When CuV<sub>2</sub> in Fmmm, orthorhombic is calculated with WC, the V/N is 12 Å³ per atom.
We ran r²SCAN on BeTe<sub>2</sub>Zn in Cm, monoclinic and found that its V/N is 26 Å³ per atom.